[optB88-vdW//rev-vdW-DF2] elementary step CHCHCHCHCCH* + O* → CHCHCCHCCH* + OH* on Ir(100) (remark: not checked against measurements): reaction energy (each species adsorbed separately) = -0.05 eV
[rev-vdW-DF2] NiCl on the Al-terminated (10-11) surface of Ni2Al3: shortest bond from adsorbate Ni to surface Al = 2.35 Å, shortest bond from adsorbate Cl to surface Al = 2.34 Å, Ni-Cl bond length within the adsorbate = 2.27 Å
[r2SCAN+rVV10] 6-layer stack of BN in Ab Bc Ab Bc Ca Ab stacking, registry given bottom first, anions in caps (remark: not checked against measurements): valence band maximum relative to the vacuum above (at K) = -5.728 eV, share of the valence band maximum on layer 1 from the bottom = 98 %, share of the valence band maximum on layer 2 from the bottom = 0.00 %, share of the valence band maximum on layer 3 from the bottom = 2 %, share of the valence band maximum on layer 4 from the bottom = 0.00 %, share of the valence band maximum on layer 5 from the bottom = 0.00 %
[RPBE//r2SCAN+rVV10] β-Si3N4(0001) surface with 6.0 Cl atoms and 6.0 NH groups per nm², etch step (*N)2SiCl2 + HF(g) → (*N)SiCl2F + *NH (HF breaking the Si-N back bond; once the site has reacted with 1 HCl; the site also has a dative bond to *NH2), cell area 1.50 nm² (remark: not checked against measurements; includes the relief of any strain from the step before; other bonds change too): reaction energy (from the separated reactants to the product) = -1.88 eV
[HSE06 ΔSCF on r2SCAN geometries] GaN, rhenium on the gallium site (Re_{Ga}), charge 0, atom: Ga with 4 N at 1.95 to 1.99 Å, 5.0 Å from the defect (remark: such values missed their lab check, which had only other elements): core-level Ga 2p binding-energy shift (relative to the perfect crystal) = 0.13 eV
[PBEsol ΔSCF on r2SCAN+rVV10 geometries] amorphous SiO2 surface with OH at an areal density of 4.1 nm⁻², Ge atom (in GeI2; bonded to 2 I, and to 2 O of the surface) of the adsorbed product of the step O-H* + O-GeI3* → (O)2GeI2* + HI (earlier: GeI4 binds at O-H and loses I as HI), adsorbate coverage of 0.69 per nm² (remark: not checked against measurements; one small patch, and a learned potential made the glass; the surface is metastable, as it has a lower form; a 3p hole stands in for the 3d one; the product may have lower forms): core-level Ge 3d5/2 binding-energy shift (relative to Ge bonded to 4 I in gaseous GeI4) = 0.18 eV
[r²SCAN] gallium zinc oxide (amorphous, 1 Ga per 1 Zn), 90 O atoms, quenched sample no. 4, free of defects (remark: not checked against measurements; a learned potential made the glass): standard deviation over atoms of the initial-state O 1s shift = 0.40 eV, lowest initial-state O 1s binding-energy shift (relative to their mean) = -0.87 eV, highest initial-state O 1s binding-energy shift (relative to their mean) = 1.13 eV
[r2SCAN+rVV10] Ge(110) with a single hydrogen atom chemisorbed on each first-layer germanium atom, etch step (*Ge)(*GeH)2GeCl + HF(g) → (*Ge)(*GeH)GeClF + *GeH2 (HF breaking the Ge-Ge chain bond), cell area 1.36 nm² (remark: not checked against measurements): adsorption energy before reaction (negative if bound) = -0.32 eV, reaction energy (from the separated reactants to the product) = 0.90 eV, reaction energy (from the separated reactants to the product, at the best site found) = 0.81 eV